amorphous 1:3:6 indium-gallium-zinc oxide, O atom (bonded to 4 Zn; 2.51 Å from the defect) at an O vacancy holding two H (charge 0; as two H on metals; the missing O was bonded to 1 Ga and 3 Zn; nearest metals Ga at 1.9 Å, Zn at 2.0 Å, Zn at 2.0 Å, Zn at 2.3 Å and Ga at 3.4 Å) | LAK on r²SCAN geometries (remark: such values missed their lab check; a learned potential made the glass) | quadrupole coupling C_Q of ¹⁷O -3.00 MHz
MoOCl4* → MoCl4* + O* on Mo(110) precovered with 10.7 NH/nm², surface cell area 1.12 nm² | harmonic transition-state theory on rev-vdW-DF2 (remark: this method missed its lab check on clean surfaces' barriers; the layer rearranges into a higher form than its reference, and a lower one may exist; may be too fast, as any rise to the separated fragments isn't counted) | log10 of the forward rate constant in s⁻¹ (200 °C) 5.0 | log10 of the forward rate constant in s⁻¹ (300 °C) 6.4 | log10 of the forward rate constant in s⁻¹ (400 °C) 7.4 | log10 of the reaction probability per collision from the gas (300 °C, if the layer doesn't block it) 0.0
bare, unpassivated (-111) surface of the monoclinic polymorph of HfO2, surface Hf atom (bonded to 6 O and 2 H, and to B of the adsorbate; 1.3 Å below the adsorbate-free surface's top heavy atom) beside reacted B2H6 (rearranged), coverage 0.76 × 10¹⁴ cm⁻² | HSE06 ΔSCF on r²SCAN+rVV10 geometries (remark: its lab check passed, but had no case like this; other products may be lower; less sure for a transition metal in a compound) | core-level Hf 4f7/2 binding-energy shift (relative to the substrate's own line) 0.12 eV
amorphous 3:1:2 indium-gallium-zinc oxide, In atom (bonded to 5 O; 2.63 Å from the defect) at an O vacancy (charge +2; the missing O was bonded to 2 In and 1 Zn; nearest metals Zn at 2.0 Å, In at 2.3 Å, In at 2.6 Å, Ga at 3.2 Å and Zn at 3.3 Å) | r2SCAN meta-GGA (remark: such values missed their lab check, which had only other elements; a learned potential made the glass) | quadrupole coupling C_Q of ¹¹⁵In 342 MHz | field-gradient asymmetry η 0.14